{"compound": "ZrSi2", "space_group": "Cmcm", "system": "randomly placed Si atoms on Zr sites, 35% of Zr sites, equivalent to 11.8 per 100 total lattice sites", "method": "PBEsol", "remark": "the lattice partly rebuilt itself on relaxing; not fully relaxed", "typical Zr–Zr NN distance [Å]": 3.55, "typical nearest-neighbor distance from Zr to Si [Å]": 2.68, "typical Si–Si NN distance [Å]": 2.41}